DFT results

r²SCAN run on AuCuMn (I4mm) finished: N_3d(E_F) of Mn in states/(eV·Mn atom) = 0.20, N_3d(E_F) of Cu in states/(eV·Cu atom) = 0.055, N_5d(E_F) of Au in states/(eV·Au atom) = 0.051
r²SCAN run on AlNbB (Cmcm) finished: average QTAIM charge of Nb = 0.78 e, average QTAIM charge of Al = 0.35 e, average QTAIM charge of B = -1.13 e